DFT results

PET-OMat-S+D3(BJ) (machine-learned potential) gives ZnGa2S4 (P-3m1) a volume of 20.5 Å³/atom.